DFT results

At the PW6B95-D3(BJ)//ωB97X-D3(BJ) level, the gas-phase oxidative addition Cu(hfac) + CH3OH → CuH(CH3O)(hfac) (hfac: hexafluoroacetylacetonate) (remark: the same calculation in ωB97M-V missed its lab check on activation energies; the saddle lies below the product) shows an activation enthalpy at 298 K (from separated reactants, singlet path) of 119.5 kJ/mol. At the r²SCAN-D4//ωB97X-D3(BJ) level, the formation of Ti(N(CH3)2)Cl3 and SiH3CH3 from Ti(CH3)Cl3 and SiH3N(CH3)2 by gas-phase ligand exchange (remark: not checked against measurements) shows an activation enthalpy at 298 K (from separated reactants, singlet path) of 51.4 kJ/mol. At the PBE0-D3(BJ)//ωB97X-D3(BJ) level, the gas-phase protolysis MoCl5 + PH3 → Mo(PH2)Cl4 + HCl (remark: the same calculation in ωB97M-V missed its lab check on activation energies) shows an activation enthalpy at 298 K (from separated reactants, doublet path) of 37.6 kJ/mol. According to PBE0-D3(BJ)//ωB97X-D3(BJ), the reaction of NiCl2 with SiH2Cl2 to form Ni(SiHCl2)Cl and HCl in the gas phase (remark: not checked against measurements; the saddle lies below the separated products) has an activation enthalpy at 298 K (from separated reactants, triplet path) of 87.2 kJ/mol.